Computed values

hexagonal HgI (mercurous iodide) (P63mc, hexagonal) by r2SCAN+D3(BJ) (remark: doubtful) => density of states within about 0.2 eV of the Fermi level 0.410 states/eV per atom, mean Fermi velocity 3.391 10⁵ m/s
RbYCdN2 (P222) by PBEsol => longest distance from Cd to its first shell of neighbours 2.370 Å